1. ordered Si3.5Ge1.5C2 (space group #1), neutral Si monovacancy (site 6 of 7), 28-atom cell: r²SCAN (remark: doubtful: the cell, or its vacuum, may be too small for this result) avg. 1NN radial relaxation around the defect (+ outward, − inward) 0.595 Å, largest host-atom relaxation distance 0.928 Å
2. HgB4O7 (space group #31), neutral O monovacancy (site 1 of 4), 48-atom cell: r²SCAN avg. 1NN radial relaxation around the defect (+ outward, − inward) 0.527 Å, largest host-atom relaxation distance 0.536 Å
3. TaPt2S3Se3 (space group #156), neutral Ta monovacancy, 36-atom cell: r²SCAN+D3(BJ) avg. 1NN radial relaxation around the defect (+ outward, − inward) -0.014 Å, largest host-atom relaxation distance 0.115 Å
4. Sn2Si2CGe3 (space group Cmm2), neutral Ge vacancy (next to 3 Si and 1 Sn), 32-atom cell: r²SCAN avg. 1NN radial relaxation around the defect (+ outward, − inward) -0.219 Å, largest host-atom relaxation distance 0.741 Å
5. CaSn4Se5 (space group Immm), neutral Sn vacancy (site 2 of 2), 30-atom cell: r²SCAN avg. 1NN radial relaxation around the defect (+ outward, − inward) 0.078 Å, largest host-atom relaxation distance 0.153 Å
6. Co4NiCu3 (space group #166), neutral Ni antisite on the Cu site, 32-atom cell: r²SCAN avg. 1NN radial relaxation around the defect (+ outward, − inward) -0.013 Å, largest host-atom relaxation distance 0.033 Å
7. ordered AlP0.5As0.25Sb0.25 (space group #82), neutral Al antisite on the As site, 40-atom cell: r²SCAN avg. 1NN radial relaxation around the defect (+ outward, − inward) 0.091 Å, largest host-atom relaxation distance 0.205 Å
8. Sc5Pd2As (space group Fmmm), neutral Pd vacancy, 32-atom cell: r²SCAN avg. 1NN radial relaxation around the defect (+ outward, − inward) -0.018 Å, largest host-atom relaxation distance 0.260 Å
9. GaNbO4 (space group I41md), neutral Nb-on-Ga antisite, 36-atom cell: HSE06 avg. 1NN radial relaxation around the defect (+ outward, − inward) 0.030 Å, largest host-atom relaxation distance 0.139 Å
10. Zr4Ru7Ge6 (space group Im-3m), neutral Ru vacancy (12-fold site), 34-atom cell: r²SCAN avg. 1NN radial relaxation around the defect (+ outward, − inward) -0.026 Å, largest host-atom relaxation distance 0.093 Å
11. Zr4IrGa (space group #97), neutral Ga monovacancy, 24-atom cell: r²SCAN avg. 1NN radial relaxation around the defect (+ outward, − inward) -0.041 Å, largest host-atom relaxation distance 0.091 Å
12. Mo5RuAgAl (space group #25), neutral Mo antisite on the Ag site, 32-atom cell: r²SCAN avg. 1NN radial relaxation around the defect (+ outward, − inward) -0.018 Å, largest host-atom relaxation distance 0.052 Å
13. ordered Zr0.75Ti0.25As (space group #156), neutral As monovacancy (site 1 of 4), 32-atom cell: r²SCAN avg. 1NN radial relaxation around the defect (+ outward, − inward) 0.117 Å, largest host-atom relaxation distance 0.183 Å
14. Na3Mn2SbO6 (space group #12), neutral Mn monovacancy, 48-atom cell: HSE06 avg. 1NN radial relaxation around the defect (+ outward, − inward) 0.201 Å, largest host-atom relaxation distance 0.339 Å
15. Ti3TaNb2Ru6 (space group #164), neutral Ti antisite on the Nb site, 36-atom cell: r²SCAN avg. 1NN radial relaxation around the defect (+ outward, − inward) -0.021 Å, largest host-atom relaxation distance 0.024 Å
16. MoCr4Ir (space group #216), neutral Ir antisite on the Cr site, 24-atom cell: r²SCAN avg. 1NN radial relaxation around the defect (+ outward, − inward) 0.081 Å, largest host-atom relaxation distance 0.091 Å